{"compound": "Ba2PtCuSb2", "space_group": "P-6m2", "system": "Sn substituting for Sb (next to 3 Pt), 1 in 8", "method": "r2SCAN meta-GGA", "substitution energy [eV]": 0.91}
{"compound": "strontium scandium oxide (SrSc₂O₄)", "space_group": "Cmcm", "system": "Bi atom occupying a Sc lattice site (BiSc), 1 out of 12", "method": "AM05", "remark": "doubtful: it includes the strain energy of another functional's geometry", "substitution energy [eV]": 6.40}